When In₃Pd₄Sr₂ (Cmce) is calculated with r²SCAN, the average partial charge on strontium by Bader partitioning is 1.35 e, the average partial charge on palladium by Bader partitioning is -0.84 e and the average partial charge on indium by Bader partitioning is 0.22 e.